First-principles data

## Gd₂TaO₅ (space group P2₁/c)
DFT (r2SCAN) results
heat of formation: -3.38 eV/atom

## TiNi₆Si (space group Fm-3m)
DFT (r2SCAN) results
heat of formation: -0.40 eV/atom

## RuNb₂O₆ (space group P2₁2₁2₁)
DFT (r2SCAN) results
heat of formation: -2.42 eV/atom

## Cu₂MnTiO₆ (space group P1)
r2SCAN+U results
heat of formation: -1.83 eV/atom

## FeGaRh₂O₆ (space group P-6m2)
r2SCAN+U results
heat of formation: -1.43 eV/atom

## MnFeGeO4 (space group Pnma)
r2SCAN+U+rVV10 results
heat of formation: -1.85 eV/atom

## Mn₂HfV₂O₆ (space group Pnma)
r2SCAN+U results
heat of formation: -2.50 eV/atom

## Zn₃Ti₂N₄ (space group Pmc2₁)
DFT (r2SCAN) results
heat of formation: -0.91 eV/atom

## Sc2Te3 (space group Immm)
r2SCAN+rVV10 results
heat of formation: -1.41 eV/atom

## Y5Ni2 (space group C2/c)
DFT (r2SCAN) results
heat of formation: -0.22 eV/atom

## ErMnO3 (space group Pnma)
r2SCAN+U results
heat of formation: -3.08 eV/atom

## Zr₂VSi (space group C2/m)
DFT (r2SCAN) results
heat of formation: -0.58 eV/atom

## Mn2VI6 (space group Pnnm)
r2SCAN+U+rVV10 results
heat of formation: -0.76 eV/atom

## Zn2In2NbN5 (space group P21)
DFT (r2SCAN) results
heat of formation: -0.40 eV/atom

## CoAlCrBSe₆ (space group P-3)
r2SCAN+rVV10 results
heat of formation: -0.55 eV/atom

## AlRhS₃ (space group R3c)
r2SCAN+rVV10 results
heat of formation: -0.92 eV/atom

## AlTiTaN4 (space group Pmma)
DFT (r2SCAN) results
heat of formation: -1.42 eV/atom

## Fe3Ga2Ge (space group P6/mmm)
DFT (r2SCAN) results
heat of formation: -0.10 eV/atom

## SbSe₃ (space group P-1)
DFT (r2SCAN) results
heat of formation: -0.16 eV/atom

## Ag₂ZrGa (space group Pmma)
DFT (r2SCAN) results
heat of formation: -0.30 eV/atom

## PdScTe₃ (space group R-3)
r2SCAN+rVV10 results
heat of formation: -0.74 eV/atom

## ZnBe₂Te₃ (space group Cc)
r2SCAN+rVV10 results
heat of formation: -0.47 eV/atom

## VCrGe2 (space group P21)
DFT (r2SCAN) results
heat of formation: -0.11 eV/atom

## CTeO₅ (space group P-1)
r2SCAN+rVV10 results
heat of formation: -1.13 eV/atom